Computed values

Crystal, Symmetry, Theory, Remark, E_f [eV per atom]
tetragonal SnZnTi2, I4/mmm, DFT (PBEsol), -, -0.3
hexagonal Nb4B2SnSe, P-6m2, MACE-MPA-0 (machine-learned potential), -, -0.6
AlPS2Te2, P1, MS2, doubtful: it includes the strain energy of another functional's geometry, -0.3
cubic MoVTa2, Fm-3m, RPA@r²SCAN, -, -0.1
monoclinic Zn3Ge3P3Sb2As, Cm, HSE06 hybrid DFT, -, -0.2
trigonal PbSrTeO6, P312, r2SCAN meta-GGA, -, -1.6
rhombohedral Al2B3P4Sb, R3m, PET-OMAD-S (machine-learned potential), -, -0.1
monoclinic TaRbSBr4, C2, DFT-LDA, -, -1.4
tetragonal InLaO, P4/nmm, rMS-RPBEl, -, -2.1
cubic Zn4MnZr, F-43m, r²SCAN+rVV10, -, -0.2
trigonal Sn2In2Ca, P-3m1, PET-OMAD-S (machine-learned potential), -, -0.3
monoclinic RuWN, P2/m, HSE06 hybrid DFT, doubtful: it includes the strain energy of another functional's geometry, 0.1